First-principles data

Within PBE+D2, Ti4C3N (Pm-3m, No. 221) (under uniaxial strain of +3% in the [001] direction) is found to have a density of states within about 0.2 eV of the Fermi level of 0.228 states/eV per atom, an energy relative to the unstrained cell of 12.07 meV/atom and a uniaxial stress, positive in tension of 12.59 GPa. Within DFT (PBEsol), pyrophanite (MnTiO3) (R-3) is found to have a lattice constant a of 5.089 Å, a lattice constant c of 14.14 Å, a density of 4.739 g/cm³ and a mean distance to the nearest neighbour of 1.925 Å. Experiment gives it a = 5.155, c = 14.18 Å (pyrophanite, ilmenite type, 298 K, X-ray diffraction) and a density of 4.54 g/cm³ (pyrophanite).